{"compound": "Ga2Mg5", "space_group": "Ibam", "system": "r²SCAN geometry, c < a < b setting", "method": "LAK + Boltzmann transport with a constant relaxation time", "remark": "the same calculation in r2SCAN missed its lab check on Hall coefficients for a constant mean free path; the mean Hall coefficient's sign depends on the scattering that is assumed", "ordinary low-field Hall coefficient RH for B ∥ a at 295 K (negative for electrons) [×10⁻¹⁰ m³/C]": -0.786, "ordinary low-field Hall coefficient RH for B ∥ b at 295 K (negative for electrons) [×10⁻¹⁰ m³/C]": -1.99, "initial slope dρ_H/dB of the ordinary Hall resistivity at 295 K for B ∥ c (negative if electron-like) [×10⁻¹⁰ m³/C]": 1.15, "orientation-averaged normal Hall coefficient at 295 K (low field, negative for n-type conduction) [×10⁻¹⁰ m³/C]": -0.543}
{"compound": "electron-impact cracking of CrOCl gas to CrCl⁺ + O + 2e⁻", "method": "ωB97M-V//ωB97X-D3(BJ)", "remark": "not checked against measurements; unsure, as CCSD(T) disagrees", "thermochemical onset at 0 K [eV]": 12.84}
{"compound": "Hf0.25Zr0.75O2 (polar orthorhombic Pca2₁) doped with Ba on 6.25% of the cation sublattice and charge-balanced by vacancies on 3.12% of O sites", "system": "stress-free, Zr23Hf7Ba2O62 SQS supercell, one configuration", "method": "r²SCAN+rVV10", "mean static dielectric constant at fixed strain": 24.7, "static dielectric constant along the long a axis at fixed strain": 22.1, "low-frequency dielectric constant along [010], clamped cell": 24.6, "static dielectric constant along the polar c axis at fixed strain": 27.4}
{"compound": "2H-WS2", "space_group": "P63/mmc", "system": "interstitial Li, with the pure elements as reservoirs", "method": "HSE", "remark": "a lower state may be missing; not checked against measurements", "defect formation energy at mid-gap [eV]": -0.71, "stable charge state q at midgap EF [e]": 1, "formation energy E_f of the defect with charge +1 for a Fermi level at the top of the valence band [eV]": -1.51}